DFT-PBEsol gives CsK4CuBi2 (space group No. 166) an electron effective mass of 0.14 m_e.

AM05 gives Ca3Y3P3Te2S (space group Cm) (remark: doubtful) an electron effective mass of 0.31 m_e.

DFT (r2SCAN) gives AgZnPSO3 (space group No. 1) an electron effective mass of 0.36 m_e.

HISS gives a sheet of ScInS3 (space group Cmc21) (2 layers) an electron effective mass of 0.65 m_e.

DFT (LDA) predicts that barium metaniobate (space group No. 12) has an electron effective mass of 1.03 m_e.

r2SCAN+rVV10 predicts that MoOBrCl3 (space group No. 1) has an electron effective mass of 1.56 m_e.

r2SCAN+rVV10 gives Pb4SnSe2Te3 (space group Cm) (remark: doubtful) an electron effective mass of 0.16 m_e.

r2SCAN+rVV10 gives Mg2CoBr6 (space group No. 162) (remark: doubtful) an electron effective mass of 4.53 m_e.

vdW-DF3-opt1 predicts that Ca2CdAsBi (space group No. 36) (remark: doubtful: the gap is so narrow that the bands may be inverted) has an electron effective mass of 0.05 m_e.

DFT (r2SCAN) gives ordered CoPTe0.625Se0.375 (space group No. 1) an electron effective mass of 1.30 m_e.

optB88-vdW gives KLi2VO4 (space group No. 121) an electron effective mass of 3.86 m_e.

PBEsol+D3(BJ) gives Li2TeI6 (space group No. 148) an electron effective mass of 1.07 m_e.

DFT-PBEsol predicts that Ta2NbSbO10 (space group No. 6) (remark: doubtful) has an electron effective mass of 1.19 m_e.

EV93 predicts that ordered PbSe0.625S0.125Te0.25 (space group No. 22) (remark: doubtful) has an electron effective mass of 0.18 m_e.

DFT-PBEsol gives LaPbSbO6 (space group P312) an electron effective mass of 0.49 m_e.

MS2 gives ordered MgS0.6Te0.2Se0.2 (space group No. 44) (remark: doubtful) an electron effective mass of 0.33 m_e.

PBEsol+D3(BJ) gives ordered In0.5Ga0.5S0.25Se0.75 (space group No. 6) an electron effective mass of 0.14 m_e.

r2SCAN+D3(BJ) predicts that a 2D form of ZrTeSe4 (space group No. 12) (1 ML) has an electron effective mass of 0.19 m_e.

r2SCAN+rVV10 predicts that ordered Hg0.25Zn0.75S0.25Te0.75 (space group No. 38) has an electron effective mass of 0.08 m_e.

DFT (LDA) gives a sheet of TiSnPtS6 (space group R3) (4 layers) an electron effective mass of 0.91 m_e.

hybrid DFT (HSE06) predicts that ScInTe3 (space group Cmc21) has an electron effective mass of 0.44 m_e.

r2SCAN-L gives KLi2AcBi2 (space group No. 164) an electron effective mass of 0.63 m_e.

r2SCAN-L gives ordered ZnSe0.75Te0.25 (space group No. 121) an electron effective mass of 0.12 m_e.

hybrid DFT (HSE06) gives Zn3SiGe2P6 (space group No. 5) an electron effective mass of 0.20 m_e.

MS-B86bl gives ordered Cs1.5K0.5H2SSe (space group No. 1) an electron effective mass of 0.45 m_e.

SCAN gives ordered Al0.25Ga0.75P0.25As0.5Sb0.25 (space group No. 1) (remark: doubtful) an electron effective mass of 0.15 m_e.

r2SCAN+rVV10 gives a 2D form of AsP5 (space group No. 8) (N = 3 layers) an electron effective mass of 0.20 m_e.

DFT (r2SCAN) predicts that ordered CsCuS0.5Se0.5 (space group No. 38) has an electron effective mass of 0.38 m_e.

mBEEF gives ordered Cs0.5Rb1.5PdH4 (space group No. 81) an electron effective mass of 1.03 m_e.

LAK gives a 2D form of CdAt2 (space group No. 166) (N = 4 layers) an electron effective mass of 0.15 m_e.

DFT-PBEsol gives Ga2Te2Se (space group No. 9) an electron effective mass of 0.24 m_e.

DFT-PBEsol gives HgSb2Se2Cl2 (space group C2/m) an electron effective mass of 0.15 m_e.